{"compound": "LaAs₂", "space_group": "Cmce", "method": "r²SCAN+rVV10", "La 5d PDOS per atom integrated over occupied states": 2.1, "La 4f PDOS per atom integrated over occupied states": 0.2, "DOS-weighted average of E − EF over occupied La 4f states [eV]": -1.41, "As 4s PDOS per atom integrated over occupied states": 1.6, "DOS-weighted average of E − EF over occupied As 4s states [eV]": -10.14, "As 4p PDOS per atom integrated over occupied states": 3.5}
{"compound": "HgMgBaCl₆", "space_group": "P312", "method": "r²SCAN+rVV10", "nearest-neighbour bond length d(Mg–Cl) [Å]": 2.51, "nearest-neighbour bond length d(Hg–Cl) [Å]": 2.67, "nearest-neighbour bond length d(Ba–Cl) [Å]": 3.07}
{"compound": "Ni₂Y₅Te", "space_group": "I4/mcm", "method": "r²SCAN", "average QTAIM atomic volume of Y [Å³]": 19.2, "average QTAIM atomic volume of Ni [Å³]": 29.1, "average QTAIM atomic volume of Te [Å³]": 40.2}
{"compound": "Na2LiI2Br", "space_group": "Cmc21", "method": "r²SCAN shifted to the HSE06 gap + SOC", "RI at 589 nm (along a)": 1.85, "index of refraction for b-polarized light (589 nm)": 1.84, "real part of the refractive index for E ∥ c at 589 nm": 1.84}
{"compound": "CoHf₄Si", "space_group": "I422", "method": "r²SCAN", "total magnetic moment per atom [μ_B/atom]": 0.00}
{"compound": "MnEuTlS₃", "space_group": "P2₁/m", "method": "r²SCAN", "calculated electronic band gap [eV]": 0.00}
{"compound": "Cu₂OF₂", "space_group": "Ibam", "method": "r²SCAN+U", "nearest-neighbour bond length d(Cu–O) [Å]": 1.91, "nearest-neighbour bond length d(Cu–F) [Å]": 1.95}
{"compound": "Hf₆N₅", "space_group": "C2/m", "method": "r²SCAN", "elastic stiffness C44 [GPa]": 137, "elastic stiffness C55 [GPa]": 155, "elastic stiffness C66 [GPa]": 134, "elastic stiffness C15 [GPa]": -15.2, "elastic stiffness C25 [GPa]": 15.2, "elastic stiffness C35 [GPa]": 5.1}
{"compound": "BaS₂H₂", "space_group": "P-3m1", "method": "r²SCAN+rVV10", "Ba-site Vzz [×10²¹ V/m²]": 8.09, "asymmetry parameter of the electric field gradient at Ba": 0.00, "size of the Ba NMR quadrupolar coupling CQ [MHz]": 46.2, "highest zero-field quadrupole resonance frequency of the Ba nuclei [MHz]": 23.1, "H-site Vzz [×10²¹ V/m²]": 2.27, "asymmetry parameter of the electric field gradient at H": 0.00}
{"compound": "LiThNSe", "space_group": "R-3m", "method": "r²SCAN shifted to the HSE06 gap", "no(589 nm)": 2.54, "real part of the refractive index for E ∥ c at 589 nm": 2.57}
{"compound": "MnAgLiCl₄", "space_group": "Imma", "method": "r²SCAN+U", "total magnetic moment per atom [μ_B/atom]": 0.00}
{"compound": "NiCdGe₂O₆", "space_group": "C2/c", "method": "r²SCAN+U", "total magnetic moment per atom [μ_B/atom]": 0.00}
{"compound": "Fe₅Cr", "space_group": "Cmmm", "method": "r²SCAN", "colour parameter L*": 81, "colour parameter a*": 0.00, "yellowness (b*)": 0.00, "CIELAB chroma": 1}
{"compound": "LaRhSn2", "space_group": "Cmcm", "method": "r²SCAN", "density ρ [g/cm³]": 7.99}
{"compound": "Bi₄Pd₅", "space_group": "C2/m", "method": "r²SCAN", "real part of the dielectric function at 633 nm": -6.9, "imaginary permittivity ε″ at 633 nm": 25}
{"compound": "V12Ni", "space_group": "R-3m", "method": "r²SCAN", "volume [Å^3/atom]": 13.5}
{"compound": "cotunnite-type CaH₂", "space_group": "Pnma", "method": "r²SCAN", "shear modulus μ [GPa]": 35.4, "tensile modulus [GPa]": 85.6, "Poisson's ratio σ": 0.21, "density ρ [g/cm³]": 1.98, "bulk modulus [GPa]": 48.7, "elastic anisotropy index Aᵁ": 0.06, "observed": "density 1.9 g/cm³ (distorted PbCl2 type)"}
{"compound": "CuCa₂O₃", "space_group": "Immm", "method": "HSE06", "calculated min. direct gap [eV]": 3.68}
{"compound": "Pt₅Pd", "space_group": "Cmmm", "method": "r²SCAN", "Pd 4d partial density of states at the Fermi level per eV per Pd atom": 1.10, "Pt 5d partial density of states at the Fermi level per eV per Pt atom": 1.10}
{"compound": "TlCsGeOSe₂", "space_group": "C2/m", "method": "r²SCAN+rVV10", "Ge-site Vzz [×10²¹ V/m²]": 8.86, "asymmetry parameter of the electric field gradient at Ge": 0.24, "size of the Ge NMR quadrupolar coupling CQ [MHz]": 42.0, "highest zero-field quadrupole resonance frequency of the Ge nuclei [MHz]": 6.97, "O-site Vzz [×10²¹ V/m²]": 9.09, "asymmetry parameter of the electric field gradient at O": 0.95}
{"compound": "Mo₄TaSe₁₀", "space_group": "P1", "method": "r²SCAN+rVV10", "average QTAIM atomic volume of Ta [Å³]": 13.3, "average QTAIM atomic volume of Mo [Å³]": 14.0, "average QTAIM atomic volume of Se [Å³]": 24.1}
{"compound": "Au₂Y₃La", "space_group": "Pmc2₁", "method": "r²SCAN", "volume [Å^3/atom]": 27.4}
{"compound": "NpCuCsTe₃", "space_group": "Cmcm", "method": "r²SCAN+rVV10", "Cs 5p PDOS per atom integrated over occupied states": 6.0, "normalized first moment of the occupied Cs 5p projected density of states about the VBM [eV]": -8.43, "Cu 3d PDOS per atom integrated over occupied states": 9.8, "normalized first moment of the occupied Cu 3d projected density of states about the VBM [eV]": -1.93, "Np 6d PDOS per atom integrated over occupied states": 2.4, "Np 5f PDOS per atom integrated over occupied states": 4.0}
{"compound": "Ba2SnTe2Se2", "space_group": "P21/m", "method": "r²SCAN+rVV10 shifted to the HSE06 gap", "index of refraction for b-polarized light (589 nm)": 2.68, "refractive index n at 589 nm for polarisation normal to (100)": 2.84, "real part of the refractive index for E ∥ c at 589 nm": 3.27}